SnSiGe2 in P-4m2, -0.75% biaxial strain in the (001) plane by PBEsol on HSE06 bands + spin-orbit coupling => electron mobility at 300 K (mean over directions) 2952 cm²/(V s), electron mobility at 300 K (in the strained plane, on average) 2696 cm²/(V s), electron mobility at 300 K (normal to the strained plane) 3466 cm²/(V s), hole mobility at 300 K (in the strained plane, on average) 3855 cm²/(V s)
NaSTl in P3m1, No. 156 by PBEsol on HSE06 bands + spin-orbit coupling => electron mobility at 300 K (mean over directions) 48.44 cm²/(V s), electron mobility at 300 K (in the basal plane) 47.76 cm²/(V s), electron mobility at 300 K (along c) 49.80 cm²/(V s), hole mobility at 300 K (mean over directions) 10.01 cm²/(V s), hole mobility at 300 K (in the basal plane) 4.225 cm²/(V s), hole mobility at 300 K (along c) 21.57 cm²/(V s)